First-principles data

Q: What does HSE06 hybrid DFT give for near-interfacial H_i defect in an a-Al2O3/a-In3GaZn2O8 stack (amorphous Al2O3 layer, 0.5 Å away from interface 2, bonded to 1 oxygen when the charge is +1, and to 1 indium and 1 zinc when it is -1) (remark: one site in one model; its depth differs with its charge; this method missed its lab check)?
A: The effective correlation energy U for defect charge q = 0 is -4.75 eV.

Q: What does ωB97X-D3(BJ) give for the gas-phase ligand exchange Cu(P(CH3)3)(acac) + AlH3 → CuH(P(CH3)3) + AlH2(acac) (acac: acetylacetonate)?
A: The r(Cu–O) of the reacting bond in the first reactant is 1.99 angstrom, the Mayer bond order of the reacting Cu-O bond in the first reactant is 0.83, the q(Cu) (Hirshfeld, reactant 1) is 0.29 e, the length of the reacting Al–H bond in the second reactant is 1.59 angstrom, the Mayer's bond order for the reacting aluminum-hydrogen bond in the second-listed reactant is 0.95 and the charge on the aluminum centre in the second reactant by Hirshfeld partitioning is 0.49 e.

Task: estimate the scalar-relativistic CCSD(T) result for an isolated pair of neutral K and Xe atoms (lowest electronic state found, relative to the separate atoms) (remark: not checked against measurements).
Answer: energy relative to the separated atoms at R = 1.5 Å 38.94 eV, energy relative to the separated atoms at R = 1.6 Å 29.18 eV, energy relative to the separated atoms at R = 1.8 Å 16.36 eV, energy relative to the separated atoms at R = 2 Å 9.061 eV, energy relative to the separated atoms at R = 2.2 Å 4.938 eV and energy relative to the separated atoms at R = 2.4 Å 2.654 eV

Task: estimate the ωB97X-D3(BJ) result for gaseous Fe(allyl)⁺ (triplet, cation of: (allyl)iron) (remark: a ground state's spin is unsure).
Answer: Fe partial atomic charge (Hirshfeld) 0.66 e, Hirshfeld charge of the allyl group 0.34 e, Hirshfeld ρ_s(Fe) 2.44 and Hirshfeld spin population on the allyl ligand -0.44

Q: What does transition-state theory on r²SCAN+rVV10 give for the reaction N-H* + Ru(EtCp)2 → N-Ru(EtCp)* + EtCpH (Ru(EtCp)2 = bis(ethylcyclopentadienyl)ruthenium) at a full inhibitor layer of hexafluoroacetylacetone (enol) (bound by Hhfac + NH2* → C5HO2F6* + NH3; 1.7 per nm²), less one molecule per cell, on a-Si3N4 with 4.3 NH2/nm² and 4.3 NH/nm² (1.16 nm² slab cell, gas phase at 10 Pa) (remark: not checked against measurements; its edge-sharing tetrahedra may be unusually reactive; one patch of a glass that a learned potential made; the slab has a lower form; with estimated vibrations)?
A: The decadic logarithm of the rate constant for release of the gaseous product from the surface in s⁻¹ at 250 °C is 6.5 and the log10 of the reactive uptake coefficient at 250 °C is -18.9.

Q: What does binary-encounter-Bethe (BEB) theory on Hartree-Fock orbitals with an ωB97M-V threshold give for gaseous MoOFCl (name: chlorofluorooxomolybdenum) (remark: not checked against measurements; Hartree-Fock's electronic state may differ from DFT's)?
A: The total electron-impact ionization cross section at 70 eV is 8.69 Å², the total electron-impact ionization cross section at 100 eV is 8.83 Å², the total electron-impact ionization cross section at 200 eV is 7.50 Å², the total electron-impact ionization cross section at 500 eV is 4.66 Å² and the total electron-impact ionization cross section at 1000 eV is 2.90 Å².

Q: What does transition-state theory on r²SCAN+rVV10 (no better than guessing on published processes) give for the initial uptake of (benzene)(1,3-cyclohexadiene)ruthenium after the inhibitor butanethiol (100 Pa; a layer with a one-molecule gap in each cell wherever it stays) on bare TiN(100) versus amorphous SiO2 with 4.1 OH per nm² (precursor pressure at the surface 10 Pa) (remark: this method missed its lab check on sticking probabilities; first steps on ideal surfaces, not a film's selectivity; one patch of a glass that a learned potential made; the limits are for a further step that takes 1 s or no time; the slab has a lower form; this approach missed its lab check on selectivity; uptake on SiO2 may be too low; uptake on TiN(100) is rough)?
A: The lower-bound estimate of the decadic logarithm of the uptake-rate ratio of TiN(100) to SiO2 at 150 °C is -45.1, the lower-bound estimate of the decadic logarithm of the uptake-rate ratio of TiN(100) to SiO2 at 250 °C is -36.4, the lower-bound estimate of the decadic logarithm of the uptake-rate ratio of TiN(100) to SiO2 at 350 °C is -30.4, the upper estimate of the log10 relative uptake rate, TiN (100) versus SiO2, at 150 °C is -42.4, the upper estimate of the log10 relative uptake rate, TiN (100) versus SiO2, at 250 °C is -31.6 and the upper estimate of the log10 relative uptake rate, TiN (100) versus SiO2, at 350 °C is -24.2.

Task: estimate the HSE06 ΔSCF on r²SCAN+rVV10 geometries result for a surface O atom (bonded to 2 Al, and to Si of the adsorbate; 0.1 Å above the adsorbate-free surface's top heavy atom; one of 2 alike) beside the adsorbed product of the step O-H* + O-SiHCl2* → (O)2SiHCl* + HCl (earlier: SiHCl3 binds at O-H and loses Cl as HCl) on hydroxylated α-Al2O3(0001) termination with 15.3 μ-OH/nm² (coverage 0.73 × 10¹⁴ cm⁻²) (remark: its lab check passed, but had no case like this; the product may have lower forms).
Answer: BE(O 1s) relative to E_vac of the surface prior to adsorption (single-line experimental calibration) 534.91 eV and XPS chemical shift of O 1s from the substrate component 0.75 eV